First-principles data

1. clean Cu(111) surface, surface Cu atom (bonded to 9 Cu, and to C and W of the adsorbate; 0.2 Å above the adsorbate-free surface's top heavy atom; one of 2 alike) beside the adsorbed product of the step W(CO)5* → W(CO)4* + CO* (earlier: W(CO)6 dissociates at its bond to CO), adsorbed at an areal density of 1.14/nm²: PBEsol ΔSCF on r²SCAN+rVV10 geometries (remark: its lab check passed, but had no case like this; the product may have lower forms) core-level Cu 2p3/2 binding energy (from the Fermi level, calibrated to one measured line) 932.60 eV, core-level Cu 2p3/2 binding-energy shift (relative to the substrate's own line) -0.21 eV